Simulation summary

triclinic C6H4CuN5 in #2 was studied in r2SCAN+rVV10, where its hole density of states mass equals 10 m_e, its effective density of valence states at 300 K equals 8.5e+20 per cm³ and its distance to the next valence band equals 0.03 eV.

Within r2SCAN+rVV10, monoclinic Bi5O7F in #12 is found to have a hole density of states mass of 9.0 m_e, an effective density of valence states at 300 K of 6.8e+20 per cm³ and a distance to the next valence band of 0.10 eV.

Within r2SCAN+rVV10, Be2(AsO4)(OH)·2H2O in P21/c is found to have a hole density of states mass of 11 m_e, an effective density of valence states at 300 K of 8.6e+20 per cm³ and a distance to the next valence band of 0.00 eV.

Within r2SCAN+rVV10, triclinic Sb2S6O21 in #2 is found to have a hole density of states mass of 3.9 m_e, an effective density of valence states at 300 K of 1.9e+20 per cm³ and a distance to the next valence band of 0.01 eV.